Computed values

## PtSi (Pnma), MnP-type structure, axes b < a < c, in shear on (010) along [001], other stresses relaxed
RPBE results
remark: not checked against measurements; in r2SCAN the structure is unstable, or nearly so, even before it's strained; earlier instabilities weren't tested
engineering shear strain at the peak stress: 15.8 %